According to transition-state theory on r2SCAN+rVV10, the reaction C8H11O2Si* + H2O → C8H12O3Si + H* at a full inhibitor layer of trimethoxy(phenyl)silane (bound by SiPh(OMe)3 + H* → SiC8H11O2* + CH4O; 2.1 per nm²) on amorphous SiO₂ surface with an OH density of 4.1 nm⁻² (1.45 nm² cell, gas at 10 Pa) (remark: this method missed its lab check on layers' densities and losses; a higher saddle may lie on the way; one patch of a glass that a learned potential made; the slab has a lower form) has an Arrhenius activation energy of the surface reaction starting from the adsorbed state at 250 °C of 1.57 eV, a log10 A (s⁻¹), reaction from the adsorbed state, 250 °C of 12.0, a decadic logarithm of the rate coefficient in s⁻¹ for reaction out of the adsorbed state at 250 °C of -3.1, a log10 kr (reverse reaction, kr in s⁻¹) at 250 °C of 2.0 and a log10 of the reaction probability per impingement at T = 250 °C of -13.4.
At the transition-state theory on r2SCAN+rVV10 level, the reaction [C6H6N]* + Hf(OiPr)4 → OiPr* + [C6H6N]Hf(OiPr)3 (Hf(OiPr)4 = tetraisopropoxohafnium) at a full inhibitor layer of aniline (bound by aniline + OH* → C6H6N* + H2O; 4.2 per nm²) on amorphous HfO₂ surface with an OH density of 6.7 nm⁻² (1.19 nm² cell, gas at 10 Pa) (remark: not checked against measurements; crowded by its periodic images; from a constrained structure, not a true saddle; one patch of a glass that a learned potential made; with estimated vibrations) shows an Arrhenius activation energy of the surface reaction starting from the adsorbed state at 250 °C of 1.56 eV, a log10 A (s⁻¹), reaction from the adsorbed state, 250 °C of 10.9 and a decadic logarithm of the rate coefficient in s⁻¹ for reaction out of the adsorbed state at 250 °C of -4.2.
According to transition-state theory on rev-vdW-DF2//r2SCAN+rVV10, the reaction Ru(EtCp)2 → C14H17Ru* + H* (by C-H scission; Ru(EtCp)2 = bis(ethylcyclopentadienyl)ruthenium) at a full inhibitor layer of p-toluidine (bound by toluidine → C7H8N* + ½ H2; 4.0 per nm²), less one molecule per cell, on bare Cu(111) slab (1.48 nm² cell, gas at 10 Pa) (remark: not checked against measurements; an unconfirmed saddle; the inhibitors move aside, over an unknown barrier; with estimated vibrations) has an Arrhenius activation energy of the surface reaction starting from the adsorbed state at 250 °C of 1.02 eV, a decadic logarithm of the rate coefficient in s⁻¹ for reaction out of the adsorbed state at 250 °C of 4.1, a log10 kr (reverse reaction, kr in s⁻¹) at 250 °C of 7.9 and a log10 of the reaction probability per impingement at T = 250 °C of -8.3.
According to transition-state theory on HSE06-D3(BJ)//r2SCAN+rVV10, the reaction N-H* + Ru(EtCp)2 → N-Ru(EtCp)* + EtCpH (Ru(EtCp)2 = bis(ethylcyclopentadienyl)ruthenium) at a full inhibitor layer of pinacolborane (bound by HBpin + H* → BC6H12O2* + H2; 1.7 per nm²) on a-Si₃N₄ with an areal density of 4.3 per nm² for NH₂ and 4.3 per nm² for NH (1.16 nm² cell, gas at 10 Pa) (remark: not checked against measurements; its edge-sharing tetrahedra may be unusually reactive; one patch of a glass that a learned potential made; the slab has a lower form; with estimated vibrations) has an Arrhenius activation energy of the surface reaction starting from the adsorbed state at 250 °C of 2.69 eV, a decadic logarithm of the rate coefficient in s⁻¹ for reaction out of the adsorbed state at 250 °C of -13.0, a log10 kr (reverse reaction, kr in s⁻¹) at 250 °C of 9.7, an Arrhenius activation energy for desorption of the gaseous product at 250 °C of 0.97 eV, a decadic logarithm of the rate constant for release of the gaseous product from the surface in s⁻¹ at 250 °C of 9.0 and a log10 of the reaction probability per impingement at T = 250 °C of -25.6.
At the transition-state theory on rev-vdW-DF2//r2SCAN+rVV10 level, the reaction Si(NCO)4 → Si(NCO)3* + NCO* at a full inhibitor layer of butanethiol (bound by BuSH → C4H9S* + ½ H2; 5.9 per nm²), less one molecule per cell, on bare Mo(110) slab (1.54 nm² cell, gas at 10 Pa) (remark: not checked against measurements; from a constrained structure, not a true saddle; the inhibitors move aside, over an unknown barrier; the top may be a constrained point on the way into the layer; with estimated vibrations) shows an Arrhenius activation energy of the surface reaction starting from the adsorbed state at 250 °C of 1.44 eV, a decadic logarithm of the rate coefficient in s⁻¹ for reaction out of the adsorbed state at 250 °C of -1.8, a log10 kr (reverse reaction, kr in s⁻¹) at 250 °C of -0.7 and a log10 of the one-way (forward) rate per site in s⁻¹ at 250 °C, with no reverse reaction of -12.0.
At the transition-state theory on r2SCAN+rVV10 level, the reaction HfCl4 → HfCl3* + Cl* at a full inhibitor layer of octylphosphonic acid (bound by OctPO3H2 → PC8H18O3* + ½ H2; 5.4 per nm²), less one molecule per cell, on bare W(110) slab (1.48 nm² cell, gas at 10 Pa) (remark: not checked against measurements; a structure isn't fully relaxed; an upper limit; from a constrained structure, not a true saddle; the reference layer relaxed to a lower form; the top may be a constrained point on the way into the layer; the true top may be higher; with estimated vibrations) shows an Arrhenius activation energy of the surface reaction starting from the adsorbed state at 250 °C of 1.85 eV, a log10 A (s⁻¹), reaction from the adsorbed state, 250 °C of 11.6, a decadic logarithm of the rate coefficient in s⁻¹ for reaction out of the adsorbed state at 250 °C of -6.2 and a log10 of the reaction probability per impingement at T = 250 °C of -19.9.
At the transition-state theory on r2SCAN+rVV10 level, the reaction C4H7O* + H2O → butanal + OH* at a full inhibitor layer of butanal (bound by butanal → C4H7O* + H*; 3.8 per nm²) on bare C54 TiSi₂(001) surface (1.57 nm² cell, gas at 10 Pa) (remark: this method missed its lab check on layers' densities and losses; the saddle covers only part of the step; the slab has a lower form) shows an Arrhenius activation energy of the surface reaction starting from the adsorbed state at 250 °C of 0.04 eV, a log10 A (s⁻¹), reaction from the adsorbed state, 250 °C of 10.9, a decadic logarithm of the rate coefficient in s⁻¹ for reaction out of the adsorbed state at 250 °C of 10.6, a log10 kr (reverse reaction, kr in s⁻¹) at 250 °C of 6.2 and a log10 of the reaction probability per impingement at T = 250 °C of -0.8.
At the transition-state theory on rev-vdW-DF2//r2SCAN+rVV10 level, the reaction [C6H6N]* + Ru(cymene)(chd) → [C6H6N]Ru(cymene)* + chd (Ru(cymene)(chd) = (1,3-cyclohexadiene)(p-cymene)ruthenium) at a full inhibitor layer of aniline (bound by aniline → C6H6N* + ½ H2; 4.5 per nm²), less one molecule per cell, on pristine (100) surface of TiN (1.78 nm² cell, gas at 10 Pa) (remark: not checked against measurements; a spectator ligand has slipped on or left its metal; an unconfirmed saddle; its electronic state is in doubt; with estimated vibrations) shows an Arrhenius activation energy of the surface reaction starting from the adsorbed state at 250 °C of 2.74 eV and a decadic logarithm of the rate coefficient in s⁻¹ for reaction out of the adsorbed state at 250 °C of -13.8.
At the transition-state theory on HSE06-D3(BJ)//r2SCAN+rVV10 level, the reaction Ru(tmm)(CO)3 → Ru(tmm)(CO)2* + CO (Ru(tmm)(CO)3 = tricarbonyl(trimethylenemethane)ruthenium) on 4H-SiC(0001), with one H on each top Si atom (0.98 nm² cell, gas at 10 Pa) (remark: r2SCAN+rVV10 missed its lab check on sticking probabilities; on the hexagonally stacked one of this polytype's two terraces) shows an Arrhenius activation energy of the surface reaction starting from the adsorbed state at 250 °C of 1.88 eV, a decadic logarithm of the rate coefficient in s⁻¹ for reaction out of the adsorbed state at 250 °C of -4.1, a log10 kr (reverse reaction, kr in s⁻¹) at 250 °C of 4.8 and a log10 of the reaction probability per impingement at T = 250 °C of -17.5.
At the transition-state theory on r2SCAN+rVV10 level, the reaction Ru(EtCp)2 → C14H17Ru* + H* (by C-H scission; Ru(EtCp)2 = bis(ethylcyclopentadienyl)ruthenium) at a full inhibitor layer of 1-octanethiol (bound by OctSH → C8H17S* + ½ H2; 5.7 per nm²), less one molecule per cell, on bare Ru(0001) slab (1.57 nm² cell, gas at 10 Pa) (remark: not checked against measurements; an unconfirmed saddle; the reference layer relaxed to a lower form; with estimated vibrations) shows an Arrhenius activation energy of the surface reaction starting from the adsorbed state at 250 °C of 1.34 eV, a log10 A (s⁻¹), reaction from the adsorbed state, 250 °C of 12.8, a decadic logarithm of the rate coefficient in s⁻¹ for reaction out of the adsorbed state at 250 °C of -0.1, a log10 kr (reverse reaction, kr in s⁻¹) at 250 °C of 8.6 and a log10 of the reaction probability per impingement at T = 250 °C of -14.2.
At the transition-state theory on rev-vdW-DF2//r2SCAN+rVV10 level, the reaction O-[C8H11O2Si]* + MoCl5 → O-MoCl4* + [C8H11O2Si]Cl at a full inhibitor layer of trimethoxy(phenyl)silane (bound by SiPh(OMe)3 + H* → SiC8H11O2* + CH4O; 1.8 per nm²) on amorphous Al2O3 with 7.2 OH per nm² (1.11 nm² cell, gas at 10 Pa) (remark: not checked against measurements; an unconfirmed saddle; one patch of a glass that a learned potential made; the slab has a lower form; with estimated vibrations) shows an Arrhenius activation energy of the surface reaction starting from the adsorbed state at 400 °C of 1.06 eV, a decadic logarithm of the rate coefficient in s⁻¹ for reaction out of the adsorbed state at 400 °C of 5.6 and a log10 of the reaction probability per impingement at T = 400 °C of -6.8.
At the transition-state theory on HSE06-D3(BJ)//r2SCAN+rVV10 level, the reaction Ru(tmm)(CO)3 → Ru(tmm)(CO)2* + CO (Ru(tmm)(CO)3 = tricarbonyl(trimethylenemethane)ruthenium) at a full inhibitor layer of aniline (bound by aniline + OH* → C6H6N* + H2O; 2.7 per nm²), less one molecule per cell, on a-MoO₃ surface (4.1 OH nm⁻²) representing the native oxide of molybdenum (1.46 nm² cell, gas at 10 Pa) (remark: not checked against measurements; from a constrained structure, not a true saddle; one patch of a glass that a learned potential made; with estimated vibrations) shows an Arrhenius activation energy of the surface reaction starting from the adsorbed state at 250 °C of 2.24 eV, a decadic logarithm of the rate coefficient in s⁻¹ for reaction out of the adsorbed state at 250 °C of -7.5 and a log10 of the reaction probability per impingement at T = 250 °C of -15.6.
According to transition-state theory on rev-vdW-DF2//r2SCAN+rVV10, the reaction O-[C3H9Si]* + MoCl5 → O-MoCl4* + [C3H9Si]Cl at a full inhibitor layer of (dimethylamino)trimethylsilane (bound by SiMe3(NMe2) + H* → SiC3H9* + C2H7N; 3.3 per nm²) on Si₀.₅Ge₀.₅(100) terminated with OH on the Si atom and H on the Ge atom of every dimer, on alternate sides of the row (1.22 nm² cell, gas at 10 Pa) (remark: not checked against measurements; a higher saddle may lie on the way; an electron may have moved between the precursor and the surface; from a constrained structure, not a true saddle; one random arrangement of the alloy; with estimated vibrations) has an Arrhenius activation energy of the surface reaction starting from the adsorbed state at 400 °C of 3.81 eV, a decadic logarithm of the rate coefficient in s⁻¹ for reaction out of the adsorbed state at 400 °C of -15.7 and a log10 of the reaction probability per impingement at T = 400 °C of -28.2.
According to transition-state theory on r2SCAN+rVV10, the reaction MoCl5 → MoCl4* + Cl* at a full inhibitor layer of aniline (bound by aniline → aniline*; 1.3 per nm²), less one molecule per cell, on bare Ir(111) slab (1.59 nm² cell, gas at 10 Pa) (remark: not checked against measurements; with estimated vibrations) has an Arrhenius activation energy of the surface reaction starting from the adsorbed state at 400 °C of 0.37 eV, a log10 A (s⁻¹), reaction from the adsorbed state, 400 °C of 13.2, a decadic logarithm of the rate coefficient in s⁻¹ for reaction out of the adsorbed state at 400 °C of 10.4, a log10 kr (reverse reaction, kr in s⁻¹) at 400 °C of 10.1 and a log10 of the one-way (forward) rate per site in s⁻¹ at 400 °C, with no reverse reaction of 4.1.
According to transition-state theory on rev-vdW-DF2//r2SCAN+rVV10, the reaction MoCl5 → MoCl4* + Cl* at a full inhibitor layer of aniline (bound by aniline + OH* → C6H6N* + H2O; 4.9 per nm²), less one molecule per cell, on ZnO(0001) (wurtzite, hydroxylated, bridging OH 5.6/nm²) (1.44 nm² cell, gas at 10 Pa) (remark: not checked against measurements; from a constrained structure, not a true saddle; the adsorbed precursor is ionized, so this holds only at about one per cell; the inhibitors move aside, over an unknown barrier; the polar slab has an unscreened field; the top may be a constrained point on the way into the layer; the top of the way in, as none of the reaction's own was located; with estimated vibrations) has an Arrhenius activation energy of the surface reaction starting from the adsorbed state at 400 °C of 0.70 eV, a decadic logarithm of the rate coefficient in s⁻¹ for reaction out of the adsorbed state at 400 °C of 7.0 and a log10 of the one-way (forward) rate per site in s⁻¹ at 400 °C, with no reverse reaction of -0.4.
According to transition-state theory on optB88-vdW//r2SCAN+rVV10, the reaction C2H5O* + H2 → EtOH + H* at a full inhibitor layer of ethanol (bound by EtOH + OH* → C2H5O* + H2O; 5.7 per nm²) on native oxide of Co metal (wurtzite CoO(0001) model, 5.7 bridging OH groups per nm²) (1.40 nm² cell, gas at 10 Pa) (remark: r2SCAN+rVV10 missed its lab check on layers' densities and losses; includes a rearrangement of the surface; the reference surface relaxed to a lower form; this method nearly closes the oxide's gap) has an Arrhenius activation energy of the surface reaction starting from the adsorbed state at 250 °C of 0.54 eV and a decadic logarithm of the rate coefficient in s⁻¹ for reaction out of the adsorbed state at 250 °C of 6.1.